Calculated properties

We ran DD-RSH-CAM on cobalt at the silicon position (CoSi) in β-SiC (remark: this method missed its lab check) and found that its highest stable charge state is 1 e and its lowest charge state that is stable is -2 e.